We ran PBEsol+SOC on AgCl6K2V [P-3m1] and found that its DOS within ~0.2 eV of EF is 0.733 states/eV per atom, its largest local magnetic moment (spin contribution) is 1.874 Bohr magnetons and its maximum on-site orbital magnetic moment (absolute value) is 0.103 Bohr magnetons.